1. Cs2ScCl5 (space group P4/mmm): HSE06 calculated band gap 5.15 eV